{"compound": "zinc tungstate", "space_group": "I41/a", "experiment": "ZnWO4 (sanmartinite (wolframite type), P2/c): density 7.872 g/cm³ (298 K, X-ray density, X-ray diffraction)", "method": "DFT (PBEsol)", "calculated density [g cm⁻³]": 7.974, "nearest-neighbor distance averaged over all atoms [Å]": 1.857, "unit cell dimension a [Å]": 4.836, "unit cell dimension c [Å]": 11.15, "⟨d⟩ from the Zn site to its 8 NNs [Å]": 2.278}